Simulation summary

tetragonal ordered Cd₀.₅Hg₀.₅BeS₂ (I-42m, #121)
functional: TPSS
orientationally averaged effective hole mass (harmonic average): 0.400 m_0

PbSrSc4O8 (P-31m), on the lattice of BaSrSc4O8
functional: DSH
theoretical min. direct gap: 5.502 eV

trigonal ordered W₀.₅Mo₀.₅S₀.₂₅Se₁.₇₅ (P3m1, #156), +1.5% (0001) biaxial strain, out-of-plane dimension fixed
functional: r²SCAN+rVV10
theoretical band gap Eg: 0.35 eV

tetragonal Ba₂Zn₇Sn (P-4m2, #115)
functional: r²SCAN
heat of formation: -0.26 eV atom⁻¹